Calculated properties

Calculations on a MoSSe/MoSe$_2$ heterobilayer with AbA BaB stacking (MoSSe on top, Se-Mo-S from bottom to top) (bottom-up stacking notation, uppercase anions, strained into a commensurate 1×1 cell) with r2SCAN+rVV10 (remark: not checked against measurements) yield a calculated VBM–CBM gap of 1.3 eV.
Calculations on the AbC/AcB structure of antiparallel (AP) bilayer SnS$_2$ (stacking sequence read from the bottom up, capital letters denote anions) with rev-vdW-DF2 with spin-orbit coupling (remark: not checked against measurements) yield a calculated VBM–CBM gap of 1.3 eV.
Calculations on HfO$_2$ in the orthorhombic Pbcn structure with 6.25% Al and 6.25% Ta substitution on the cation sublattice (fully relaxed, single Hf$_{28}$Al$_2$Ta$_2$O$_{64}$ SQS) with r2SCAN (remark: not checked against measurements) yield a calculated VBM–CBM gap (counting any defect levels) of 4.6 eV.
With HSE06, we obtain for cation–anion codoped Pca2₁ ZrO$_2$ (Gd on 6.25% of cation sites, F on 3.12% of anion sites) (fully relaxed, single Zr$_{30}$Gd$_2$O$_{62}$F$_2$ SQS) (remark: not checked against measurements; 4f levels left out) a calculated VBM–CBM gap (counting any defect levels) of 5.6 eV.